First-principles data

Ba5NiCu4 in Cmcm, (041) surface, no spin by r2SCAN meta-GGA → surface energy σ 0.27 J/m2